We ran HSE on a Mo interstitial defect (Mo_{i}) in 4H-silicon carbide (4H polytype, charge +2, spin 1, about Cs symmetry, nucleus: C with 4 Si at 1.85 to 2.04 Å and 1 Mo at 2.17 Å, 2.17 Å from the atom with the most spin, mean of 2 alike) (remark: the ground state is unsure) and found that its isotropic ¹³C hyperfine coupling constant is 0.56 MHz, its b(¹³C) (where A∥ = a + 2b) is 4.51 MHz, its net spin within the atom's Voronoi cell is 0.105 electrons, its atomic s spin population ρ_s (PAW sphere) is 0.002 electrons and its N_p↑ − N_p↓ in the atom's PAW sphere is 0.049 electrons.